{"formula": "ordered Hf0.25Zr0.75O2", "sg": "I-42m", "case": "Hf 4f level, reference: hafnium, in space group 194", "xc": "r2SCAN meta-GGA", "core-electron binding energy (CEBE) measured from the VB top [eV]": 14.12, "XPS chemical shift [eV]": -0.08, "initial-state shift [eV]": -1.92, "final-state screening contribution to the chemical shift [eV]": 1.84}
{"formula": "ordered GeTe0.25Se0.75", "sg": "R3m", "case": "Te 3d level, reference: NiTe2, in space group 164", "xc": "r2SCAN meta-GGA", "core-electron binding energy (CEBE) measured from the VB top [eV]": 572.76, "XPS chemical shift [eV]": 0.14, "initial-state shift [eV]": -0.29, "final-state screening contribution to the chemical shift [eV]": 0.43}
{"formula": "montroydite (mercuric oxide)", "case": "Hg 4f7/2 level", "xc": "HSE06 hybrid DFT", "core-electron binding energy (CEBE) measured from the VB top [eV]": 97.27}
{"formula": "SnCs4O4", "sg": "P21/c", "case": "Sn 3d level, reference: white tin, in space group 141", "xc": "r2SCAN meta-GGA", "core-electron binding energy (CEBE) measured from the VB top [eV]": 483.98, "XPS chemical shift [eV]": -0.92, "initial-state shift [eV]": -2.87, "final-state screening contribution to the chemical shift [eV]": 1.96}
{"formula": "Tl3ThBr7", "sg": "Cm", "case": "Tl 4f core level, reference: thallium, in space group 194", "xc": "r2SCAN meta-GGA", "core-electron binding energy (CEBE) measured from the VB top [eV]": 117.26, "XPS chemical shift [eV]": -0.54, "initial-state shift [eV]": -2.20, "final-state screening contribution to the chemical shift [eV]": 1.65}
{"formula": "MgB2C2", "sg": "Cmce", "case": "B 1s level", "xc": "HSE06 hybrid DFT", "core-electron binding energy (CEBE) measured from the VB top [eV]": 186.65}
{"formula": "CdI2-type nickel dioxide", "case": "O 1s level, reference: IrO2, in space group 136", "xc": "r2SCAN meta-GGA", "core-electron binding energy (CEBE) measured from the VB top [eV]": 528.30, "XPS chemical shift [eV]": -1.70, "initial-state shift [eV]": -1.70, "final-state screening contribution to the chemical shift [eV]": 0.00}
{"formula": "potassium tetrafluorocobaltate(II)", "sg": "C2/m", "case": "K 2p level, reference: potassium, in space group 229", "xc": "r2SCAN meta-GGA", "core-electron binding energy (CEBE) measured from the VB top [eV]": 293.39, "XPS chemical shift [eV]": -1.21, "initial-state shift [eV]": -3.21, "final-state screening contribution to the chemical shift [eV]": 2.00}
{"formula": "strontium nickelate", "sg": "P63mc", "case": "O 1s level, reference: IrO2, in space group 136", "xc": "r2SCAN meta-GGA", "core-electron binding energy (CEBE) measured from the VB top [eV]": 528.02, "XPS chemical shift [eV]": -1.98, "initial-state shift [eV]": -2.61, "final-state screening contribution to the chemical shift [eV]": 0.63}
{"formula": "Ag2GeS3", "sg": "Cmc21", "case": "Ag 3d level, reference: silver, in space group 225", "xc": "r2SCAN meta-GGA", "core-electron binding energy (CEBE) measured from the VB top [eV]": 367.38, "XPS chemical shift [eV]": -0.92, "initial-state shift [eV]": -1.79, "final-state screening contribution to the chemical shift [eV]": 0.87}
{"formula": "α-tin selenide", "case": "Se 3d level, reference: 2H-NbSe2, in space group 194", "xc": "r2SCAN meta-GGA", "core-electron binding energy (CEBE) measured from the VB top [eV]": 53.45, "XPS chemical shift [eV]": 0.35, "initial-state shift [eV]": 0.17, "final-state screening contribution to the chemical shift [eV]": 0.18}
{"formula": "VNbO5", "sg": "Pnma", "case": "O 1s level", "xc": "HSE06 hybrid DFT", "core-electron binding energy (CEBE) measured from the VB top [eV]": 526.51}